DFT results

With r²SCAN+D3(BJ), we obtain for Bi3AsSe6 (No. 160) ((0001)-plane biaxial strain: +1%) a lattice parameter along the a axis of 4.088 angstrom, a lattice parameter c of 57.25 angstrom, a density of 7.068 g/cc, a mean distance to the closest neighbouring atom of 2.840 angstrom, a shortest As–neighbor distance in the first coordination shell of 2.698 angstrom and a longest As–neighbour distance in the first coordination sphere of 2.878 angstrom.

Calculations on LaIn2Al2 (No. 139) with HISS yield a density of states within about 0.2 eV of the Fermi energy of 0.466 states/eV per atom.

Calculations on Pb6SiO8 (No. 216) with GGA-PBEsol yield an ε(0) of 12.

With TASK, we obtain for In2PN (No. 115) a calculated energy gap of 0.0 eV.

Calculations on SnGeSeTe (No. 160) with PET-OMAD-S (machine-learned potential) yield a Voigt–Reuss–Hill shear modulus of 23.96 GPa, a Young's modulus (Voigt–Reuss–Hill average) of 59.77 GPa, an elastic stiffness coefficient c11 of 78.46 GPa, an elastic stiffness coefficient c12 of 22.10 GPa, an elastic stiffness coefficient c13 of 26.59 GPa and an elastic stiffness coefficient c33 of 52.00 GPa.

Calculations on CaSe (No. 194) with HSE yield a calculated lowest direct band-gap energy E_dir of 3.557 eV. Measurements on CaSe (NaCl type, Fm-3m) find a smallest direct gap of 4.9 eV (single crystal, 2 K, direct gap at X point).

With r²SCAN, we obtain for Cd2MgSTe2 (Cm) an average volume per atom of 31 Å³ per atom.

With GGA-PBEsol, we obtain for Ta8Ni3C (No. 89) a frequency of the lowest Γ-point optical mode (negative values denote imaginary frequencies) of -187.9 1/cm.